{"formula": "CrN₃Th₂", "sg": "Immm, orthorhombic", "xc": "DFT-r2SCAN", "shear modulus G [GPa]": 115, "Young's modulus [GPa]": 290}
{"formula": "F₂Hg (150) surface", "sg": "Cmce, orthorhombic", "xc": "DFT-r2SCAN", "remark": "perhaps lowered by a distortion", "γ_surf [J m⁻²]": 0.4}
{"formula": "Lu₂MoO₅", "sg": "P4/m, tetragonal", "xc": "DFT-r2SCAN", "D_calc [g/cm^3]": 8.69, "energy above the convex hull of competing phases [meV/atom]": 37, "cohesive energy [eV atom⁻¹]": 6.75}
{"formula": "LaPd₂Ti₄", "sg": "R3̄m, rhombohedral", "xc": "DFT-r2SCAN", "D_calc [g/cm^3]": 6.44, "energy above the convex hull of competing phases [meV/atom]": 124, "cohesive energy [eV atom⁻¹]": 4.72, "density of states at the Fermi level [per eV per atom]": 0.86}
{"formula": "Ga₄Nb", "sg": "Im3̄m, cubic", "xc": "DFT-r2SCAN", "bulk modulus B0 [GPa]": 75}
{"formula": "Ag₂Mg₃W₅", "sg": "P4/mmm, tetragonal", "xc": "DFT-r2SCAN", "D_calc [g/cm^3]": 11.77, "energy above the convex hull of competing phases [meV/atom]": 218, "cohesive energy [eV atom⁻¹]": 4.94, "density of states at the Fermi level [per eV per atom]": 0.51}
{"formula": "Mn₂S₃V", "sg": "R3̄m, rhombohedral", "xc": "r2SCAN+rVV10", "maximum atomic magnetic moment μ_max [Bohr magnetons]": 4.24, "magnetisation μ0M [T]": 0.00, "lowest energy among non-FM spin configurations, referenced to FM [meV per magnetic atom]": -202}
{"formula": "HgS", "sg": "C2/c, monoclinic", "measured": "HgS (cinnabar, P3121): density = 8.187 g/cm³ (298 K, X-ray density); HgS (phase not stated): cohesive energy = 398.3 kJ/mol (298 K)", "xc": "r2SCAN+rVV10", "D_calc [g/cm^3]": 7.94, "cohesive energy [eV atom⁻¹]": 2.12}
{"formula": "CrP₄Sn₃", "sg": "P2/c, monoclinic", "xc": "r2SCAN+rVV10", "enthalpy of formation [eV atom⁻¹]": 0.0}
{"formula": "NiMnTe3", "sg": "Cm", "xc": "r2SCAN+rVV10", "D_calc [g/cm^3]": 7.01, "energy above the convex hull of competing phases [meV/atom]": 96, "cohesive energy [eV atom⁻¹]": 3.45, "density of states at the Fermi level [per eV per atom]": 0.49}
{"formula": "BaHfSe₃", "sg": "Pnma, orthorhombic", "xc": "DFT-r2SCAN", "clamped-ion permittivity ε∞ computed with the r2SCAN functional": 7.35}
{"formula": "O₆SiTi₃", "sg": "Cmcm, orthorhombic", "xc": "r2SCAN+U", "enthalpy of formation [eV atom⁻¹]": -3.0}
{"formula": "BIr₃Sb", "sg": "P1̄, triclinic", "xc": "r2SCAN+rVV10", "volume [A^3/atom]": 16}
{"formula": "CuFe₄GaPt₂", "sg": "I4/mmm, tetragonal", "xc": "DFT-r2SCAN", "shear modulus G [GPa]": 77, "Young's modulus [GPa]": 203}
{"formula": "AlO₅SbSr₂", "sg": "I4/mmm, tetragonal", "xc": "DFT-r2SCAN", "volume [A^3/atom]": 16}
{"formula": "BiCa₂N₃Sr", "sg": "P4mm, tetragonal", "xc": "DFT-r2SCAN", "enthalpy of formation [eV atom⁻¹]": -0.7}
{"formula": "F₆MgSi", "sg": "R3̄, rhombohedral", "xc": "DD-r2SCANH", "difference between the lowest direct and fundamental band gaps (E_dir − Eg) in DD-r2SCANH [eV]": 0.00}
{"formula": "Zr3PtB3", "sg": "C2/m", "xc": "DFT-r2SCAN", "enthalpy of formation [eV atom⁻¹]": -1.0}
{"formula": "NdSb₃TeTh₂ (010) surface", "sg": "Cc, monoclinic", "xc": "r2SCAN+rVV10", "γ_surf [J m⁻²]": 1.0}
{"formula": "Gd₂O₅V", "sg": "Cm, monoclinic", "xc": "r2SCAN+U", "D_calc [g/cm^3]": 7.55, "energy above the convex hull of competing phases [meV/atom]": 316}
{"formula": "GeTe (101̄7) surface", "sg": "R3m, rhombohedral", "xc": "r2SCAN+rVV10", "γ_surf [J m⁻²]": 0.3}
{"formula": "Mn₁₁Nb₄V₃ (202̄1) surface", "sg": "P3̄m1, trigonal", "xc": "DFT-r2SCAN", "γ_surf [J m⁻²]": 2.3}
{"formula": "zinc-blende MgTe", "measured": "MgTe (phase not stated): cohesive energy = 2.86 eV per atom (heats of formation); MgTe (wurtzite, P63mc): density = 3.85 g/cm³", "xc": "DFT-r2SCAN", "D_calc [g/cm^3]": 3.73, "energy above the convex hull of competing phases [meV/atom]": -525, "cohesive energy [eV atom⁻¹]": 3.05}
{"formula": "CrMg₃N₆Ti₂", "sg": "P2/c, monoclinic", "case": "double counting: following, bands: pbesol, kelvin: 600", "xc": "PBEsol+DMFT at 600 K, paramagnetic", "band gap of the paramagnetic state from DMFT [eV]": 0.0, "m*/m_DFT from DMFT": 3.34, "γ per formula unit (DMFT) [mJ/(mol K²)]": 19.9, "maximum persistent local magnetic moment along one axis in the paramagnetic state (DMFT) [Bohr magnetons]": 1.67, "largest equal-time local moment along one axis in DMFT [Bohr magnetons]": 2.37}
{"formula": "C₂₆H₂₆O₂N₁₀S₁₄", "sg": "P1̄, triclinic", "xc": "HSE06+D3", "enthalpy of formation [eV atom⁻¹]": 0.0}
{"formula": "OScSr", "sg": "Cmcm, orthorhombic", "xc": "DFT-r2SCAN", "remark": "the magnetic order is undecided", "maximum atomic magnetic moment μ_max [Bohr magnetons]": 0.08, "magnetisation μ0M [T]": 0.05, "Fermi-level spin polarization magnitude [%]": 24}
{"formula": "GeS₄Ta", "sg": "C2/m, monoclinic", "xc": "r2SCAN+rVV10", "theoretical band gap [eV]": 0.3}
{"formula": "KFe(HAsO₄)(H₂AsO₄)₂·H₂O", "sg": "Pc, monoclinic", "xc": "r2SCAN+U+rVV10", "bulk modulus B0 [GPa]": 41}
{"formula": "Ir₂MnW", "sg": "Pmm2, orthorhombic", "case": "u: 6.6, j: 0.88, double counting: fixed, bands: r2scan, kelvin: 600", "xc": "r2SCAN+DMFT at 600 K with U = 6.6 eV, J = 0.88 eV and a fixed double counting", "smaller of the magnetic-ion shares of the valence and conduction band edge states in DMFT, taken as 0 when no gap exists or a wide band sets it [%]": 0.00}
{"formula": "CaIn₂", "sg": "P6₃/mmc, hexagonal", "xc": "the RPA on formation and cohesion (on r2SCAN's orbitals)", "RPA atomization energy per atom [eV atom⁻¹]": 2.61}
{"formula": "CaMoO₃", "sg": "Imma, orthorhombic", "measured": "CaMoO3 (Pnma): formation enthalpy = -2.57 eV/atom (298 K)", "xc": "r2SCAN+rVV10", "enthalpy of formation [eV atom⁻¹]": -2.6}
{"formula": "CsYSn4S10", "sg": "Cm", "xc": "r2SCAN+rVV10", "bulk modulus B0 [GPa]": 21}